revTPSS run on orthorhombic Ga6Sc2HfLa3 in Cmmm, No. 65 finished: calculated band gap = 0.0 eV
PBEsol run on tetragonal Zn2PdMo in P4/mmm, No. 123 finished: phonon-limited resistivity at 300 K = 15 μΩ cm
HSE06 run on monoclinic InKS in P21/m, No. 11 finished: calculated smallest direct gap = 1.807 eV
optB88-vdW run on rhombohedral TiTeH2 in R-3m, No. 166, at the lattice parameters of HfTeH2 finished: calculated band gap = 0.0 eV
PBEsol run on rhombohedral Sc2SbTe in R-3m, No. 166 finished: bulk modulus = 70 GPa
PET-OMAD-S (machine-learned potential) run on cubic Pb3HgS4 in P-43m, No. 215 (remark: doubtful: the cell and its end members may not have kept one structure) finished: energy of mixing from HgS and PbS in the F-43m structure = 15.02 meV/atom
PBEsol run on Ag2HgSiSe2Te2 in Fmm2 finished: volume = 28 Å³ per atom
MACE-MPA-0 (machine-learned potential) run on tetragonal Co8Ru in I4/mmm, No. 139 finished: elastic constant C44 = 141.6 GPa, Poisson's ratio (Hill average) = 0.276, longitudinal speed of sound in a polycrystal = 6.061 km/s, transverse speed of sound in a polycrystal = 3.374 km/s, elastic Debye temperature = 498.3 K
MACE-MPA-0 (machine-learned potential) run on LaNiAl4Ge2 in R-3m, +2% biaxial strain in the (0001) plane (remark: without LO-TO splitting) finished: highest zone-center phonon = 289 cm⁻¹
rVV10 run on trigonal Ti3S5O in P31m, No. 157 finished: electron effective mass = 1.11 electron masses
r2SCAN+rVV10 run on Tl3TeCl in C2/m finished: formation energy = -0.6 eV per atom
HSE06 run on hexagonal titanium monosulphide in P-6m2, No. 187, +1.5% shear, axes [1-100] and [0001] (remark: without LO-TO splitting) finished: highest zone-center phonon = 399 cm⁻¹
HSE06 run on Ca2AlTaO6 in Fm-3m finished: calculated band gap = 5.2 eV
r2SCAN+rVV10+SOC run on monoclinic ZnAsS3 in C2/m, No. 12 finished: formation energy = -0.4 eV per atom
HSE06 run on tetragonal Al3Cu4W in I4/mmm, No. 139 finished: formation energy = 0.0 eV per atom
r2SCAN run on orthorhombic RhTa5 in Cmmm, No. 65 finished: density = 16.23 g/cm³, mean distance to the nearest neighbour = 2.774 Å, lattice constant a = 4.644 Å, lattice constant b = 13.60 Å, lattice constant c = 3.264 Å, mean distance from the Rh site to its 8 nearest neighbours = 2.800 Å
PET-OMAD-S (machine-learned potential) run on trigonal Ta6CN2 in P312, No. 149 finished: formation energy = -1.0 eV per atom
r2SCAN run on trigonal Au2Ca3 in P-3m1, No. 164 finished: resistivity from phonons at 300 K (in the basal plane) = 33.04 μΩ cm, resistivity from phonons at 300 K (along c) = 24.71 μΩ cm, electron-phonon coupling constant λ = 0.339, electrons' mean free path at 300 K = 8.097 nm
PBEsol run on monoclinic SnCdSTe in Cm, No. 8 finished: calculated band gap = 1.0 eV
r2SCAN run on B2 cobalt monosilicide finished: magnetic moment = 0.5 μB per atom
PBEsol run on BaIrRhP2 in I-4m2 finished: volume = 19 Å³ per atom
AM05 run on trigonal GaAlN2 in P3m1, No. 156, periodic 2/2 multilayer finished: volume = 11 Å³ per atom
LDA run on ScZrS in P4/nmm (remark: doubtful: the cell may not be fully relaxed) finished: density of states within about 0.2 eV of the Fermi level = 0.725 states/eV per atom
HISS run on rhombohedral AlPd2Fe2 in R-3m, No. 166, at the lattice parameters of Fe2Co2Al finished: magnetic moment = 1.3 μB per atom